1. Janus SnSSe, nanosheet, 4L: HSE06@PBE (remark: doubtful) ionization potential (IP) 6.8 eV
2. ordered In0.8Ga0.2P0.6Sb0.4 (No. 160): DFT-PBE (remark: doubtful: it includes the strain energy of another functional's geometry) E_form -0.1 eV per atom
3. RhGe (rhodium germanide) (No. 62), (100) surface plane, 11.3 Å thick layer: DFT-PBE DOS within ~0.2 eV of EF 0.589 states/eV per atom
4. intermetallic LiAg2Cd (No. 225): DFT-PBE unit-cell edge length a 6.614 Å
5. ordered BiOBr0.5Cl0.5 (No. 74), lead on the bismuth site (site 2 of 2), site fraction 1/8: PBE+D3(BJ) (remark: doubtful: the moment doesn't fit the electron count, so bands are partly filled on this k-mesh) total magnetization of the cell 0.793 Bohr magnetons, largest atomic spin magnetic moment 0.143 Bohr magnetons
6. GaAl5P6 (Pm), neutral P vacancy (site 6 of 6), 24-atom cell, from the pure elements: PBE+D3(BJ) (remark: doubtful: it includes the strain energy of another functional's geometry) ΔEf 4.2 eV
7. Pt2Si3 (platinum silicide) (No. 194): DFT-PBE E_form -0.5 eV per atom
8. In2GaAsSb2 (P3m1), (11-20) surface, 9.0 Å film: DFT-PBE mean nearest-neighbour distance 2.666 Å, extent of the slab's atomic coordinates along the surface normal 7.746 Å, shortest interatomic contact 2.462 Å
9. hexagonal-diamond Ge (No. 194), neutral interstitial fluorine atom, 48-atom simulation cell, with respect to the elemental phases: DFT-PBEsol ΔEf -2.2 eV
10. YNaOS (No. 156), (11-20) surface plane, 6.4 Å thick layer: HSE06@PBE ionization potential (IP) 5.6 eV
11. zinc-blende CdSe (No. 216), aluminum on the cadmium site, site fraction 1/16: DFT-PBE unit-cell edge length a 6.196 Å, mean dopant–neighbour distance over the 4 closest atoms 2.462 Å, volume change per atom -0.281 %
12. VB2 (vanadium boride), thin film exposing the (11-20) face, thickness of about 8 Å, with substitution of the outermost V by Ta: DFT (r2SCAN) calculated VBM–CBM gap 0.0 eV
13. PdPt3Ge2Si2 (No. 9): DFT-PBE calculated VBM–CBM gap 0.0 eV
14. CaH2O2 (P-3m1), sheet, 2 layers: DFT (LDA) ionization potential (IP) 5.1 eV
15. ordered Si0.5Sn0.5 (No. 216), (110) surface plane, H-terminated 6.4 Å slab: DFT-PBEsol ionization potential (IP) 4.7 eV
16. La3Sc2GaTe9 (P31m): PBE+D3(BJ) E_form -1.0 eV per atom
17. layered LiCoO2 (R-3m), neutral Co vacancy, 28-atom cell: BLYP total magnetization of the cell 3 Bohr magnetons, largest atomic spin magnetic moment 0.358 Bohr magnetons
18. Na3PS4, thin film exposing the (001) face, about 14 Å thick, orientation given in the ordered crystal's axes, with tellurium in place of the outermost sulfur: DFT (r2SCAN) electron affinity (EA) 3.9 eV
19. Ge2CO2 (I-4m2), sheet, 1 layer: PBE+D3 harmonic average of the effective mass of holes over crystal directions 0.708 m0
20. wurtzite InP, lead on the indium site, site fraction 1/18: hybrid DFT (HSE06) total magnetization of the cell 1 Bohr magnetons, largest atomic spin magnetic moment 0.083 Bohr magnetons
21. intermetallic FePt, thin film exposing the (110) face, thickness t ≈ 8 Å: DFT-PBEsol vacuum work function 5.1 eV
22. ZrSSe (No. 164), nanosheet, 3L: DFT-PBE (remark: doubtful) ionization potential (IP) 6.0 eV
23. ordered W0.5Mo0.5O2 (No. 65), (010) surface plane, 7.0 Å thick layer: DFT-PBEsol DOS within ~0.2 eV of EF 0.412 states/eV per atom
24. KZnAs (potassium zinc arsenide) (No. 194), neutral arsenic vacancy, calculated in a cell of 24 atoms: DFT-PBEsol average outward breathing displacement of the defect's nearest neighbours -0.066 Å, maximum host-atom displacement 0.066 Å
25. TiSnP2N6 (Imm2): DFT-PBE me* 0.79 m0
26. cubic Na2MoO4: HSE03 calculated largest energy gap near the Fermi level 5.670 eV, calculated HOMO-LUMO gap 5.670 eV; vs experiment: optical gap 4.57 eV (absorption edge from [F(R)hv]^2 plot, UV-Vis diffuse reflectance)
27. HfZrCN (No. 123): DFT-PBE average volume per atom 12 Å^3/atom
28. NiCu (P4/nmm), (110) surface, 3.5 Å film: MACE-MPA-0 (machine-learned potential) surface energy σ 1.8 J/m²
29. 2H-WS2 (No. 194): HSE06@PBE (remark: doubtful: the step to a band edge, which was taken from another method's bands, may not hold here) calculated largest energy gap near the Fermi level 1.536 eV, calculated HOMO-LUMO gap 1.536 eV; vs experiment: band gap 1.4 eV (bulk, indirect)
30. SiO2 (No. 182), tin on the silicon site, site fraction 1/12: PBEsol+D3 (remark: doubtful: it includes the strain energy of another functional's geometry) substitutional energy 4.5 eV
31. ordered In0.5Ga0.5N (No. 26), (010) surface plane, 17.7 Å thick layer: DFT-PBE surface energy σ 1.4 J/m²
32. anatase HfO2 (I41/amd), (100) surface, 4.0 Å film: DFT-PBE calculated VBM–CBM gap 4.3 eV; vs experiment: bulk HfO2 (amorphous): band gap 5.7 eV (electron energy loss spectroscopy)